DFT results

[HSE06+D3] orthorhombic CsH2I in Pmmn: computed smallest direct gap = 5.530 eV
[HSE06] tetragonal BaO2 in I4/mmm, -1% uniaxial strain along [100]: computed smallest direct gap = 3.902 eV
[HSE06] tetragonal Pt2Na3KH4 in P-4m2: computed smallest direct gap = 2.093 eV
[HSE06] monoclinic SnZn2Te2Se2 in P2, at 2 GPa: computed smallest direct gap = 0.608 eV